Calculated properties

With DFT-r2SCAN, we obtain for Nb$_5$N$_6$ (space group P6$_3$/mcm) a √⟨u²⟩ per Cartesian component for Nb at 0 K of 0.031 Å and a √⟨u²⟩ per Cartesian component for N at 0 K of 0.049 Å.
Calculations on Zn$_{23}$Tm$_6$ (space group Fm$\bar{3}$m) with DFT-r2SCAN yield a √⟨u²⟩ per Cartesian component for Tm at 0 K of 0.034 Å and a √⟨u²⟩ per Cartesian component for Zn at 0 K of 0.045 Å.
Calculations on Tc$_5$Si$_3$ (space group I4/mcm) with DFT-r2SCAN yield a √⟨u²⟩ per Cartesian component for Tc at 0 K of 0.034 Å and a √⟨u²⟩ per Cartesian component for Si at 0 K of 0.047 Å.
Calculations on Rh$_2$Sr$_3$O$_6$ (space group R$\bar{3}$c) with DFT-r2SCAN yield a √⟨u²⟩ per Cartesian component for Sr at 0 K of 0.039 Å, a √⟨u²⟩ per Cartesian component for Rh at 0 K of 0.032 Å and a √⟨u²⟩ per Cartesian component for O at 0 K of 0.056 Å.
Calculations on W$_2$GaLiO$_8$ (space group P2/c) with DFT-r2SCAN yield a √⟨u²⟩ per Cartesian component for Li at 0 K of 0.095 Å, a √⟨u²⟩ per Cartesian component for Ga at 0 K of 0.037 Å, a √⟨u²⟩ per Cartesian component for W at 0 K of 0.027 Å and a √⟨u²⟩ per Cartesian component for O at 0 K of 0.054 Å.
Calculations on SnAg$_6$Te$_4$ (space group Fmm2) with r2SCAN+rVV10 yield a √⟨u²⟩ per Cartesian component for Ag at 0 K of 0.054 Å, a √⟨u²⟩ per Cartesian component for Sn at 0 K of 0.050 Å and a √⟨u²⟩ per Cartesian component for Te at 0 K of 0.045 Å.
With DFT-r2SCAN, we obtain for AgRb$_2$BrF$_8$ (space group Immm) a √⟨u²⟩ per Cartesian component for Rb at 0 K of 0.054 Å, a √⟨u²⟩ per Cartesian component for Ag at 0 K of 0.043 Å, a √⟨u²⟩ per Cartesian component for Br at 0 K of 0.045 Å and a √⟨u²⟩ per Cartesian component for F at 0 K of 0.076 Å.
Calculations on Sr3Al4O9 (space group P-1) with DFT-r2SCAN yield a √⟨u²⟩ per Cartesian component for Sr at 0 K of 0.041 Å, a √⟨u²⟩ per Cartesian component for Al at 0 K of 0.044 Å and a √⟨u²⟩ per Cartesian component for O at 0 K of 0.059 Å.